compound; space group; theory; formation energy [eV per atom]; experiment
Co2Si (dicobalt silicide); Amm2; r²SCAN; -0.25; Co2Si (Pnma): formation enthalpy -117.2 kJ/mol (298 K)
Cs8Hg7NiH8F48; Cm; r²SCAN; -1.75; -
Ti6ON2; P-31m; r2SCAN+rVV10; -1.67; -
B27 hafnium monoboride; -; DFT-LDA; -0.77; HfB (phase not stated): formation enthalpy -47 kcal/mol (298 K)
TcCo2Al4; R-3m; r²SCAN; -0.35; -
CaSbO3; P21/c; r²SCAN; -2.20; -
CuAu2AsSe4; I-4; r2SCAN+rVV10; 0.01; -
ordered SnTe0.25S0.75; Pmn21; r2SCAN+rVV10; -0.38; -
RaZrO3; Pm-3m; HSE; -3.33; -
Sr2Pd7ZnP3; I-4m2; r²SCAN; -0.81; -
Ca3Al2As4; C2/c; r²SCAN; -1.15; -
HfTaC2; R-3m; r²SCAN; -0.93; -
Fe3Rh3Si2; Pmmm; r²SCAN; -0.42; -
CuNbO3; C2/m; r²SCAN; -2.13; -
Sr2Co4GaSi3; P4mm; r²SCAN; -0.38; -
Co3Te8; R-3; r²SCAN; -0.10; -
Ti2BeSi2; C2/m; r²SCAN; -0.65; -
Cd4SiSe6; Cc; HSE; -0.69; -
CdAl4Sb4S; I-4; HSE06+D3; -0.25; -
BiGaO2; P63/mmc; r²SCAN; -1.37; -
Sc6Sb5Se; C2/m; r²SCAN; -1.24; -
In2BiP; I-42d; r2SCAN+rVV10; -0.16; -
La11In8Ga12HfO48; F222; r2SCANh; -2.70; -
Sr3Al2O6 (tristrontium aluminate); R-3; r2SCAN+rVV10; -3.23; Sr3Al2O6 (Pa-3): formation enthalpy -844.79 kcal/mol (298 K)
CsSmZnTe3; Cmcm; r²SCAN; -1.33; -
AgSi29N40; Pm; r²SCAN; -1.13; -
NiCu3; Pm-3m; r²SCAN; 0.03; -
YCuAsO; P4/nmm; HSE; -1.80; -
Li4Sr3La5O12; Pm; r2SCAN+rVV10; -3.08; -
Ba8SrAu4RuO16; Cm; r²SCAN; -1.91; -
Li6HfZr2N6; P-31m; r²SCAN; -1.33; -
InSbSe; Pm; rev-vdW-DF2; -0.29; -